Q: What does r2SCANh give for monoclinic Y12Bi3PaO28 [C2/m]?
A: The net moment is 0.00 μB/atom.

Task: estimate the r²SCAN result for triclinic NaBi5O8 [P-1].
Answer: bulk modulus 29 GPa

Task: estimate the r2SCAN+rVV10 result for orthorhombic CrTeBr [Pmmn].
Answer: bulk modulus 30 GPa

Task: estimate the r2SCAN+rVV10 result for Ni2MnTe3 [P21/m] (remark: the magnetic order is undecided).
Answer: net moment 0.41 μB/atom

Q: What does r2SCAN+rVV10 give for orthorhombic CaRhBi(210) surface [Pnma]?
A: The surface energy is 1.02 J/m2.

Q: What does r²SCAN give for orthorhombic BaTb2O4 [Pnma] (remark: 4f moments left out)?
A: The net moment is 0.00 μB/atom.

Q: What does r2SCANh give for Bi24SnGeO40 [P23]?
A: The calculated band gap is 3.61 eV.

Task: estimate the r2SCAN, against HSE06's band edges result for a Mg(Si) center in orthorhombic Bi2SiO5 [Cmc21].
Answer: defect's deepest level, from the nearer band edge 0.90 eV

Task: estimate the r²SCAN result for monoclinic BaBiBS4(201) surface [C2/m].
Answer: surface energy 0.20 J/m2

Task: estimate the r²SCAN result for tetragonal PbYO [P4/nmm].
Answer: bulk modulus 73 GPa

Q: What does r²SCAN give for monoclinic LiSm2IrO6(11-3) surface [P21/c]?
A: The surface energy is 1.22 J/m2.

Task: estimate the r²SCAN result for cubic YPd3S4 [Pm-3n].
Answer: volume 18.6 Å³/atom

Task: estimate the r²SCAN result for LiCd2InSe4 [Cm].
Answer: bulk modulus 41 GPa

Q: What does r²SCAN give for rhombohedral ScHf4N5 [R-3m]?
A: The volume is 11.5 Å³/atom.

Task: estimate the r2SCAN+rVV10 result for orthorhombic SrTa2O6(001) surface [Pnma] (remark: perhaps lowered by a distortion).
Answer: surface energy 1.17 J/m2

Task: estimate the r²SCAN result for hexagonal K2PbO3(11-20) surface [P63/mcm] (remark: with the H2O split).
Answer: adsorption energy of H2O on a metal or metalloid ion -1.72 eV

Q: What does vdW-DF-cx give for 1T'-TaTe2?
A: The energy of formation is -0.36 eV/atom.

Task: estimate the r2SCAN+rVV10 result for trigonal Dy2O2S [P-3m1].
Answer: volume 16.2 Å³/atom

Task: estimate the r2SCAN+U result for monoclinic Zr7VMo8O32 [C2].
Answer: largest atomic moment 1.28 μB, magnetisation 0.39 T and lead of parallel spins over the best other order 4 meV per magnetic atom

Task: estimate the HSE result for Ca3Si2O7 [P21/c].
Answer: calculated least direct gap 6.22 eV

Q: What does r2SCAN+rVV10 give for Cu2CdSiSe4 [I-42m]?
A: The bulk modulus is 71 GPa.

Task: estimate the HSE result for trigonal ZnGeTeO6 [P312].
Answer: calculated band gap 3.93 eV

Task: estimate the r²SCAN result for tetragonal Ga2SnS [I-42d].
Answer: shear modulus 28 GPa and Young's modulus 72 GPa

Task: estimate the r2SCAN+rVV10 result for hexagonal Sr2Mg3Al [P63/mmc].
Answer: net moment 0.00 μB/atom

Task: estimate the r2SCAN+rVV10 result for monoclinic Sb4As2Se3 [C2/m].
Answer: density 5.83 g/cm³, energy above competing phases 76 meV/atom, cohesive energy 2.91 eV/atom and states at Fermi level 0.04 per eV per atom

Task: estimate the r²SCAN result for brannerite-type ZnV2O6.
Answer: energy of formation -2.34 eV/atom

Task: estimate the r²SCAN result for tetragonal Fe5GaAl2 [I4/mmm].
Answer: bulk modulus 146 GPa

Q: What does evGW0 give for wulfenite (PbMoO4) [I41/a]?
A: The calculated band gap is 4.66 eV.

Task: estimate the r²SCAN result for FeNi7 [Fm-3m].
Answer: mean energy of a set of vacancies 1.65 eV

Task: estimate the r2SCAN+rVV10 result for triclinic Ag4Hg3Sn2Se9 [P1].
Answer: density 6.79 g/cm³, energy above competing phases 28 meV/atom and cohesive energy 2.81 eV/atom

Task: estimate the a hydrogen-like model (on r2SCAN+rVV10's band mass) result for a Zr(As) center in orthorhombic SbAsSe3 [Pnma] (remark: a hydrogen-like estimate).
Answer: defect's donor level by HSE06, below the conduction-band bottom 0.00 eV and defect's deepest level by HSE06, from the nearer band edge 0.00 eV

Q: What does r²SCAN give for hexagonal Ir3Zn [P63/mmc]?
A: The density is 18.91 g/cm³, the energy above competing phases is 190 meV/atom, the cohesive energy is 5.62 eV/atom and the states at Fermi level is 1.37 per eV per atom.